Simulation summary

According to r2SCAN+U, MgVF6 (C2) has a mean electron mass of 16.00 m_e. At the r2SCAN+U level, CdGaCrO4 (Imma, no. 74) shows an electron mass (along c) of 0.32 m_e, an electron mass (along b) of 0.32 m_e and an electron mass (along a) of 0.34 m_e. At the r2SCAN level, antiperovskite Ni3CdN shows a states at the Fermi level of 0.50 per eV per atom. According to r2SCAN, Ta2WRu5B2 (P4/mbm, no. 127) has a field gradient Vzz (B) of 0.14 ×10²¹ V/m², a field gradient's asymmetry (B) of 0.97, a quadrupole coupling size (B) of 0.141 MHz and a highest NQR line (B) of 0.081 MHz.